Simulation summary

We ran r2SCAN + a Boltzmann size-effect model on MgCu2 Laves phase ((001) surface orientation, [110] transport direction, no grain boundaries, purely diffuse surface scattering) (remark: not checked against measurements; its bulk resistivity comes from a calculation that missed its lab check) and found that its square-wire resistivity at 295 K (5 nm wide) is 16.1 μΩ cm, its square-wire resistivity at 295 K (10 nm wide) is 10.6 μΩ cm and its square-wire resistivity at 295 K (20 nm wide) is 7.71 μΩ cm.
When hexagonal wurtzite Al0.75Sc0.25N having Be on 18.8% of its cation sites and compensating vacancies on 6.25% of its N sites (zero stress, single Al27Sc12Be9N45 SQS, homogeneous polarization switching via the nonpolar h-BN-like phase) is calculated with r2SCAN+rVV10 (remark: not checked against measurements), the switching barrier is 90.9 meV per formula unit, the energy of the reversed state relative to the start, with the dopants left in place is 7.1 meV per formula unit and the spontaneous polarization (half the charge switched along c) is 91.0 μC/cm².
When a shorted capacitor of tetragonal (P4mm) PbTiO3 (001) between RuO2-ended SrRuO3(001) electrodes (13 cation planes thick, ending in PbO, cubic perovskite SrRuO3 strained to fit the film, abrupt single-domain model) is calculated with r2SCAN+rVV10 (remark: not checked against measurements; a band edge is near the Fermi level in r2SCAN+rVV10, so carriers may spill into the film), the out-of-plane polarization in the film's middle as a share of the bulk's is 64 %.
When the overall reaction IrH(PF3)4 (g) + AlH(CH3)2 (g) → IrAl (s) + 4PF3 (g) + 2CH4 (g) is calculated with RPBE//rev-vdW-DF2 (remark: this method missed its lab check, putting depositions too far uphill), the electronic reaction energy is -1.93 eV, the reaction free energy with each gas at 1 bar (200 °C) is -4.58 eV, the reaction free energy with each gas at 1 bar (300 °C) is -5.12 eV and the reaction free energy with each gas at 1 bar (400 °C) is -5.63 eV.
We ran B3LYP-D4/C-PCM on the second intermediate in the aqueous cleavage of the In-O bond of In(OH)2(H2O)-OIn(OH)2(H2O) (a cluster model of In2O3) by HF2⁻ (3 further explicit waters, etchant at 1 mol/L, a path on which the metal first binds the new group; at this point: with the bond whole and a new group other than water on the metal) and found that its In-O distance (bond to the leaving group) is 2.187 Å.
When the bound S–vacancy pair, with the vacancy on the Al site, in RuAl (space group Pm-3m, #221) (S coordination: 8 Ru + 6 Al, vacancy E_f included, S ref.: H2S with H2 evolved, Al ref.: pure element) is calculated with r2SCAN+rVV10 on rescaled r2SCAN geometries (remark: not checked against measurements), the solution energy (without zero-point energy) is 1.40 eV and the solution energy (with zero-point energy from r2SCAN) is 1.30 eV.
We ran scalar-relativistic MP2 on a free pair of neutral aluminum and indium atoms (lowest electronic state found, relative to the separated-atom limit) (remark: not checked against measurements) and found that its interaction energy (1.8 Å apart) is 3.621 eV, its interaction energy (2 Å apart) is 0.750 eV, its interaction energy (2.2 Å apart) is -0.586 eV and its interaction energy (2.4 Å apart) is -1.091 eV.
When the gas-phase reaction GaH3(NH2Me) → GaH3 + MeNH2 is calculated with PBE0-D3(BJ), the Ga-N distance to the leaving ligand in the reactant is 2.131 Å, the total Wiberg-Mayer bond order to the leaving ligand is 0.45, the relaxed force constant of the bond that breaks is 93 N/m, the Bader charge on the leaving ligand in the reactant is 0.12 e and the electronic dissociation energy to unrelaxed fragments is 124 kJ/mol.
When the reaction Si-OH + HF → Si-F + H2O of one molecule with one Si-OH bond in non-crystalline SiO2 with 1 mol of OH per 6 mol of Si (simulation cell Si36O75H6) (local environment of one typical 1.61 Å bond: 4 O around the attacked Si, 1 H and 1 Si on the leaving O, whose remaining bond makes 119° with that bond) is calculated with rev-vdW-DF2 on r2SCAN+rVV10 geometries (remark: barely checked against measurements; the glass is a bond-switching model; probably about 0.2 eV too low, to judge by coupled cluster on molecules; a higher saddle may lie on the way), the transition-state energy (relative to the free gas and the empty glass) is 0.65 eV and the activation barrier (from the molecule's lowest state beside the bond) is 0.99 eV.
When Al(CH3)2Cl + SiHCl3 → Al(SiCl3)(CH3)2 + HCl (silylation, gas phase) is calculated with PBE0-D3(BJ)//ωB97X-D3(BJ) (remark: not checked against measurements), the reaction enthalpy at 298 K is 146.6 kJ/mol.
We ran GGA-PBEsol on randomly distributed C vacancies in WC (space group P-6m2, #187) (c = 5.9/100 per lattice site, or 12% relative to C sites only) and found that its typical distance from C to the nearest C is 2.83 Å, its typical distance from C to the nearest W is 2.17 Å and its typical distance from W to the nearest W is 2.82 Å.
We ran scalar-relativistic r2SCAN on a free pair of neutral silicon and technetium atoms (energetically most favorable electronic state identified) and found that its highest occupied orbital energy (0.2 Å apart) is -4.58 eV, its highest occupied orbital energy (0.25 Å apart) is -4.58 eV, its highest occupied orbital energy (0.3 Å apart) is -4.55 eV, its highest occupied orbital energy (0.35 Å apart) is -4.48 eV, its highest occupied orbital energy (0.4 Å apart) is -3.96 eV and its highest occupied orbital energy (0.45 Å apart) is -3.78 eV.
We ran rev-vdW-DF2 on a supported In_3 cluster on bare α-Al2O3(0001) (most favorable adsorption geometry found, cluster unreacted with the surface) (remark: the same calculation in r2SCAN+rVV10 missed its lab check; the flat form isn't level) and found that its binding energy per atom against isolated adatoms (positive if bound) is 0.26 eV, its energy to detach one atom as an isolated adatom is 0.08 eV and its binding energy per atom against free atoms (positive if bound) is 1.85 eV.
We ran DD-RSH-CAM on Cr on Ba's site in rhombohedral BaTiO3 (space group R3m) and found that its distance from the Cr atom to its nearest neighbour, O (charge +3) is 1.50 Å, its displacement of the Cr atom from the lattice site (charge +3) is 1.24 Å, its distance from the Cr atom to its nearest neighbour, O (charge +1) is 1.84 Å, its displacement of the Cr atom from the lattice site (charge +1) is 1.03 Å, its distance from the Cr atom to its nearest neighbour, O (charge 0) is 2.03 Å and its displacement of the Cr atom from the lattice site (charge 0) is 1.23 Å.
When magnesium on the indium site with added hydrogen near the interface of a-HfO2 on a-In2O3 (within non-crystalline In2O3, 3.0 Å from interface no. 1) is calculated with r²SCAN (remark: one site in one model; a metastable level in HSE06; the glass itself may hold the carrier; its depth differs with its charge; the same calculation in HSE06 missed its lab check), the transition level above valence band of amorphous In2O3 (+2/+1) is 0.73 eV.
When Cu ad-cluster of 3 atoms on Al(111) (without surface reaction) is calculated with RPBE (remark: the same calculation in r2SCAN+rVV10 missed its lab check), the energy of the heaped or upright form less the flat-lying form is 1.02 eV.